Simulation summary

- 3C-silicon carbide, vanadium-on-C substitution, q = +3, V displaced from the lattice site on relaxation, similar to a vacancy–interstitial complex, without phonon–carrier scattering: r2SCAN + T-matrix and Boltzmann transport (remark: this method missed its lab check on dopants that give free carriers; the defect's scattering is probably a little low; may not be converged in the phonon mesh) phononic thermal conductivity at 300 K with 1 × 10¹⁷ defects per cubic centimeter 502 W/m-K, κ_lat(300 K) at a defect concentration of 1×10¹⁸ cm⁻³ 478 W/m-K, lattice thermal conductivity at 300 K for a defect concentration of 1 × 10¹⁹ cm⁻³ 358 W/m-K, lattice thermal conductivity at 300 K for a defect concentration of 1 × 10²⁰ cm⁻³ 177 W/m-K